First-principles data

* p(2×2)-O/Ir(111) (0.25 ML, fcc hollow), surface Ir atom (bonded to 9 Ir, and to O of the adsorbate; 1.2 Å below the adsorbate-free surface's top heavy atom; Ir-Ir 2.66 to 2.77 Å, Ir-adsorbate O 1.98 Å) beside reacted acetic acid (split into C2H3O (on Ir and O) and OH (on Ir)), at a coverage of 0.98/nm²: r²SCAN ΔSCF on r²SCAN+rVV10 geometries (remark: other products may be lower) EB(Ir 4f7/2) (EF = 0, calibrated to one experimental line) 60.96 eV, Ir 4f7/2 binding energy shift relative to the substrate peak 0.15 eV, initial-state part of BE(Ir 4f7/2) − BE(substrate Ir 4f7/2) 0.13 eV, final-state (screening) contribution to the Ir 4f7/2 binding energy shift from the substrate line 0.02 eV